Computed values

Within r²SCAN+U, NaUICl4 in C2/m, no. 12 is found to have a main component Vzz of the EFG tensor at Na of 0.51 ×10²¹ V/m², an EFG asymmetry parameter η at the Na site of 0.58, a magnitude of CQ(Na) of 1.28 MHz, a highest pure quadrupole resonance frequency of sodium of 0.673 MHz, a main component Vzz of the EFG tensor at I of -22.3 ×10²¹ V/m² and an EFG asymmetry parameter η at the I site of 0.19.
Y2AgSe in R-3m, no. 166 was studied in r²SCAN+rVV10, where its main component Vzz of the EFG tensor at Y equals 0.02 ×10²¹ V/m², its main component Vzz of the EFG tensor at Ag equals -8.83 ×10²¹ V/m², its EFG asymmetry parameter η at the Ag site equals 0.00, its main component Vzz of the EFG tensor at Se equals -0.33 ×10²¹ V/m² and its EFG asymmetry parameter η at the Se site equals 0.00.
NaSrCuS2 in P2/c, no. 13 was studied in r²SCAN, where its main component Vzz of the EFG tensor at S equals 4.90 ×10²¹ V/m², its EFG asymmetry parameter η at the S site equals 0.14, its magnitude of CQ(S) equals 8.22 MHz and its highest pure quadrupole resonance frequency of sulfur equals 4.12 MHz.
Zr4ZnAlN2 in P-6m2, no. 187 was studied in r²SCAN, where its main component Vzz of the EFG tensor at Zn equals -11.3 ×10²¹ V/m², its EFG asymmetry parameter η at the Zn site equals 0.00, its magnitude of CQ(Zn) equals 33.4 MHz, its highest pure quadrupole resonance frequency of zinc equals 10.0 MHz, its main component Vzz of the EFG tensor at Al equals -5.04 ×10²¹ V/m² and its EFG asymmetry parameter η at the Al site equals 0.00.
Cu3Au-type Pt3Zn was studied in r²SCAN, where its main component Vzz of the EFG tensor at Zn equals 0.00 ×10²¹ V/m².
Mn(OH)Br in P63mc was studied in r²SCAN+U+rVV10, where its main component Vzz of the EFG tensor at Mn equals 4.10 ×10²¹ V/m², its EFG asymmetry parameter η at the Mn site equals 0.00, its magnitude of CQ(Mn) equals 32.7 MHz, its highest pure quadrupole resonance frequency of manganese equals 9.82 MHz, its main component Vzz of the EFG tensor at O equals 9.62 ×10²¹ V/m² and its EFG asymmetry parameter η at the O site equals 0.00.
C12H20N2OSi in P2_1, no. 4 was studied in r²SCAN+rVV10, where its main component Vzz of the EFG tensor at Si equals 4.52 ×10²¹ V/m², its EFG asymmetry parameter η at the Si site equals 0.16, its main component Vzz of the EFG tensor at O equals 16.3 ×10²¹ V/m², its EFG asymmetry parameter η at the O site equals 0.42, its magnitude of CQ(O) equals 10.1 MHz and its highest pure quadrupole resonance frequency of oxygen equals 2.93 MHz.
Within r²SCAN+rVV10, C5H5BF4KNO in Pbcm, no. 57 is found to have a main component Vzz of the EFG tensor at K of -1.24 ×10²¹ V/m², an EFG asymmetry parameter η at the K site of 0.48, a magnitude of CQ(K) of 1.80 MHz, a highest pure quadrupole resonance frequency of potassium of 0.935 MHz, a main component Vzz of the EFG tensor at B of -1.41 ×10²¹ V/m² and an EFG asymmetry parameter η at the B site of 0.14.
Sc5Rh6Sn in Cmmm, no. 65 was studied in r²SCAN, where its main component Vzz of the EFG tensor at Sn equals 1.29 ×10²¹ V/m² and its EFG asymmetry parameter η at the Sn site equals 0.65.
Within r²SCAN, LaCu2AsN in Cmcm, no. 63 is found to have a main component Vzz of the EFG tensor at La of 17.9 ×10²¹ V/m², an EFG asymmetry parameter η at the La site of 0.73, a magnitude of CQ(La) of 88.9 MHz, a highest pure quadrupole resonance frequency of lanthanum of 18.0 MHz, a main component Vzz of the EFG tensor at Cu of -4.95 ×10²¹ V/m² and an EFG asymmetry parameter η at the Cu site of 0.16.
Within r²SCAN+rVV10, C11H20N2O in P2_1, no. 4 is found to have a main component Vzz of the EFG tensor at O of -14.5 ×10²¹ V/m², an EFG asymmetry parameter η at the O site of 0.33, a magnitude of CQ(O) of 9.00 MHz and a highest pure quadrupole resonance frequency of oxygen of 2.64 MHz.
Within r²SCAN, Sr2Ir4Sn3Sb in P-4m2, no. 115 is found to have a main component Vzz of the EFG tensor at Sr of 1.68 ×10²¹ V/m², an EFG asymmetry parameter η at the Sr site of 0.43, a magnitude of CQ(Sr) of 12.4 MHz, a highest pure quadrupole resonance frequency of strontium of 2.04 MHz, a main component Vzz of the EFG tensor at Sb of -11.5 ×10²¹ V/m² and an EFG asymmetry parameter η at the Sb site of 0.00.
Ti2AuIn in P4/mmm, no. 123 was studied in r²SCAN, where its main component Vzz of the EFG tensor at Ti equals -1.46 ×10²¹ V/m², its EFG asymmetry parameter η at the Ti site equals 0.61, its magnitude of CQ(Ti) equals 8.70 MHz, its highest pure quadrupole resonance frequency of titanium equals 1.79 MHz, its main component Vzz of the EFG tensor at In equals -14.1 ×10²¹ V/m² and its EFG asymmetry parameter η at the In site equals 0.00.
Within r²SCAN, La2O2ICl in P4mm, no. 99 is found to have a main component Vzz of the EFG tensor at O of -0.73 ×10²¹ V/m², an EFG asymmetry parameter η at the O site of 0.30, a magnitude of CQ(O) of 0.452 MHz, a highest pure quadrupole resonance frequency of oxygen of 0.133 MHz, a main component Vzz of the EFG tensor at I of 4.32 ×10²¹ V/m² and an EFG asymmetry parameter η at the I site of 0.00.
NbMo in Imma, no. 74 was studied in r²SCAN, where its main component Vzz of the EFG tensor at Nb equals -1.56 ×10²¹ V/m², its EFG asymmetry parameter η at the Nb site equals 0.04, its magnitude of CQ(Nb) equals 12.1 MHz, its highest pure quadrupole resonance frequency of niobium equals 2.01 MHz, its main component Vzz of the EFG tensor at Mo equals 1.53 ×10²¹ V/m² and its EFG asymmetry parameter η at the Mo site equals 0.15.
Within r²SCAN, Na3CuH4 in Pmn2_1, no. 31 is found to have a main component Vzz of the EFG tensor at Cu of 0.86 ×10²¹ V/m², an EFG asymmetry parameter η at the Cu site of 0.28, a magnitude of CQ(Cu) of 4.58 MHz and a highest pure quadrupole resonance frequency of copper of 2.32 MHz.
Within r²SCAN, MoCrSi4 in C2/m, no. 12 is found to have a main component Vzz of the EFG tensor at Mo of -8.53 ×10²¹ V/m², an EFG asymmetry parameter η at the Mo site of 0.34, a magnitude of CQ(Mo) of 4.54 MHz, a highest pure quadrupole resonance frequency of molybdenum of 1.33 MHz, a main component Vzz of the EFG tensor at Cr of -3.41 ×10²¹ V/m² and an EFG asymmetry parameter η at the Cr site of 0.60.
Within r²SCAN+rVV10, Na3Sr2NbSe6 in C2/m, no. 12 is found to have a main component Vzz of the EFG tensor at Sr of 1.38 ×10²¹ V/m², an EFG asymmetry parameter η at the Sr site of 0.12, a magnitude of CQ(Sr) of 10.1 MHz, a highest pure quadrupole resonance frequency of strontium of 1.69 MHz, a main component Vzz of the EFG tensor at Nb of -3.30 ×10²¹ V/m² and an EFG asymmetry parameter η at the Nb site of 0.44.
C11H12N4O in P-1, no. 2 was studied in r²SCAN+rVV10, where its main component Vzz of the EFG tensor at O equals -13.8 ×10²¹ V/m², its EFG asymmetry parameter η at the O site equals 0.40, its magnitude of CQ(O) equals 8.55 MHz and its highest pure quadrupole resonance frequency of oxygen equals 2.49 MHz.
Within r²SCAN+rVV10, K2CeSc2Se6 in C2/m, no. 12 is found to have a main component Vzz of the EFG tensor at Sc of 0.123 ×10²¹ V/m², an EFG asymmetry parameter η at the Sc site of 0.74, a magnitude of CQ(Sc) of 0.655 MHz and a highest pure quadrupole resonance frequency of scandium of 0.132 MHz.
Pb3In2Cl8 in C2/m, no. 12 was studied in r²SCAN+rVV10, where its main component Vzz of the EFG tensor at In equals -0.76 ×10²¹ V/m², its EFG asymmetry parameter η at the In site equals 0.45, its magnitude of CQ(In) equals 14.1 MHz and its highest pure quadrupole resonance frequency of indium equals 2.32 MHz.
Within r²SCAN, Ta2V3Mo in R-3m, no. 166 is found to have a main component Vzz of the EFG tensor at Ta of -2.07 ×10²¹ V/m², an EFG asymmetry parameter η at the Ta site of 0.00, a magnitude of CQ(Ta) of 159 MHz, a highest pure quadrupole resonance frequency of tantalum of 34.0 MHz, a main component Vzz of the EFG tensor at V of 1.82 ×10²¹ V/m² and an EFG asymmetry parameter η at the V site of 0.43.
Within r²SCAN+U, Ca2Fe3O8 in P-1 is found to have a main component Vzz of the EFG tensor at Ca of -2.31 ×10²¹ V/m², an EFG asymmetry parameter η at the Ca site of 0.18, a magnitude of CQ(Ca) of 2.28 MHz and a highest pure quadrupole resonance frequency of calcium of 0.486 MHz.
Cs2SnP2 in Ibam, no. 72 was studied in r²SCAN+rVV10, where its main component Vzz of the EFG tensor at P equals -8.16 ×10²¹ V/m² and its EFG asymmetry parameter η at the P site equals 0.70.